Simulation summary

formula; space group; method; remark; result
Mg3H2Cl4; I4/mmm; PBEsol; -; "C13 5.44 GPa; C33 67.49 GPa; C44 8.74 GPa"
MgZn4S5; R3m, no. 160; PBE; -; "C13 48.88 GPa; C33 131.9 GPa; C44 23.37 GPa"
zinc silicon nitride (ZnSiN2); R3m, no. 160; PBE; -; "C13 80.68 GPa; C33 340.9 GPa; C44 75.40 GPa"
SrGeMoO6; P312, no. 149; PBE; -; "C13 49.52 GPa; C33 106.9 GPa; C44 34.07 GPa; VRH Poisson's ratio 0.322; polycrystalline longitudinal sound velocity 5.610 km s⁻¹; polycrystalline transverse sound velocity 2.872 km s⁻¹"
Ti2PBr; P-6m2, no. 187; PBE; -; "C13 44.98 GPa; C33 167.4 GPa; C44 74.30 GPa; VRH Poisson's ratio 0.216; polycrystalline longitudinal sound velocity 5.636 km s⁻¹; polycrystalline transverse sound velocity 3.393 km s⁻¹"
InGa4AlN6; P3m1, no. 156; PBEsol; -; "C13 92.69 GPa; C33 366.9 GPa; C44 77.93 GPa; VRH Poisson's ratio 0.274; empirically predicted hardness HV 14.31 GPa"
AuCuSn2; P-3m1, no. 164; PBE; -; "C13 52.03 GPa; C33 137.7 GPa; C44 37.18 GPa"
LiAgCl2; P4/mmm, no. 123; PBEsol; -; "C13 35.26 GPa; C33 72.01 GPa; C44 10.84 GPa"
HfTiCo2Sb2; R3m, no. 160; PBEsol; -; "C13 104.2 GPa; C33 259.7 GPa; C44 91.91 GPa; VRH Poisson's ratio 0.268"
ZrSn3S8; R-3m, no. 166; PBEsol; -; "C13 18.31 GPa; C33 77.58 GPa; C44 21.34 GPa; VRH Poisson's ratio 0.242"
Mg3ZnSe4; R-3m, no. 166; PBEsol; -; "C13 39.73 GPa; C33 127.8 GPa; C44 40.67 GPa; VRH Poisson's ratio 0.252; polycrystalline longitudinal sound velocity 5.095 km s⁻¹; polycrystalline transverse sound velocity 2.934 km s⁻¹"
MgHgSeTe; R3m, no. 160; PBEsol; -; "C13 27.51 GPa; C33 60.83 GPa; C44 11.17 GPa; VRH Poisson's ratio 0.354"
In2Ga5P5As2; R3m, no. 160; PBE; -; "C13 31.68 GPa; C33 139.0 GPa; C44 36.11 GPa"
ZrPI; P3m1; LDA; -; "C13 8.60 GPa; C33 51.62 GPa; C44 15.06 GPa; VRH Poisson's ratio 0.206"
Sc2Ge2Te5; P-3m1, no. 164; rev-vdW-DF2; -; "C13 18.35 GPa; C33 51.83 GPa; C44 18.14 GPa; VRH Poisson's ratio 0.238"
Li2TaSbO6; R-3, no. 148; PBE; -; "C13 102.0 GPa; C33 279.0 GPa; C44 121.2 GPa; VRH Poisson's ratio 0.219; polycrystalline longitudinal sound velocity 6.732 km s⁻¹; polycrystalline transverse sound velocity 4.038 km s⁻¹"
YAgIn; I4mm, no. 107; PBE; -; "C13 53.75 GPa; C33 93.25 GPa; C44 34.78 GPa; VRH Poisson's ratio 0.313; polycrystalline longitudinal sound velocity 3.633 km s⁻¹; polycrystalline transverse sound velocity 1.895 km s⁻¹"
In2AsSb; P3m1, no. 156; PBE; doubtful; "C13 21.39 GPa; C33 84.71 GPa; C44 17.37 GPa"
TiMoS2Te2; P-6m2, no. 187; PBE+D3(BJ); -; "C13 23.88 GPa; C33 74.92 GPa; C44 15.84 GPa; largest atomic spin magnetic moment 0.202 μB; VRH Poisson's ratio 0.295"
CdInAlO4; R3m; PBE; -; "C13 114.9 GPa; C33 267.2 GPa; C44 28.40 GPa; VRH Poisson's ratio 0.374; polycrystalline longitudinal sound velocity 5.817 km s⁻¹; polycrystalline transverse sound velocity 2.610 km s⁻¹"
ZnSiCS; R3m; PBEsol; -; "C13 64.45 GPa; C33 313.9 GPa; C44 65.78 GPa; VRH Poisson's ratio 0.245; polycrystalline longitudinal sound velocity 7.789 km s⁻¹; polycrystalline transverse sound velocity 4.526 km s⁻¹"
SnGeSb4Te8; R-3m; optB88-vdW; -; "C13 20.78 GPa; C33 37.07 GPa; C44 23.97 GPa; VRH Poisson's ratio 0.236"
TiTaC; R3m, no. 160; PBEsol; -; "C13 120.5 GPa; C33 312.8 GPa; C44 16.04 GPa; VRH Poisson's ratio 0.393"
Al2PAs; R3m; PBEsol; -; "C13 42.47 GPa; C33 152.8 GPa; C44 37.23 GPa"
MgCdZn2S4; R3m, no. 160; PBEsol; -; "C13 46.19 GPa; C33 118.5 GPa; C44 19.80 GPa; VRH Poisson's ratio 0.344; polycrystalline longitudinal sound velocity 5.066 km s⁻¹; polycrystalline transverse sound velocity 2.467 km s⁻¹"
TaNbC2; P4/mmm, no. 123; r2SCAN+D3(BJ); -; "C13 112.0 GPa; C33 792.0 GPa; C44 200.7 GPa"
Sc2BiO4Cl; P4/mmm; PBEsol; -; "C13 64.97 GPa; C33 173.2 GPa; C44 6.58 GPa"
LiAuSn2; P-3m1, no. 164; LDA; -; "C13 21.48 GPa; C33 68.38 GPa; C44 29.27 GPa; VRH Poisson's ratio 0.319; polycrystalline longitudinal sound velocity 2.802 km s⁻¹; polycrystalline transverse sound velocity 1.444 km s⁻¹"
WSiC2; P3m1, no. 156; PBE; -; "C13 121.4 GPa; C33 472.1 GPa; C44 74.09 GPa"
Ru2ZnSi; P4/mmm, no. 123; PBEsol; -; "C13 170.0 GPa; C33 309.6 GPa; C44 132.6 GPa; VRH Poisson's ratio 0.295; polycrystalline longitudinal sound velocity 6.281 km s⁻¹; polycrystalline transverse sound velocity 3.386 km s⁻¹"
SnSi5C6; P3m1; GFN1-xTB (tight binding); -; "C13 82.40 GPa; C33 425.4 GPa; C44 96.86 GPa"
InScZnO4; R3m, no. 160; PBEsol; -; "C13 95.64 GPa; C33 225.5 GPa; C44 52.18 GPa"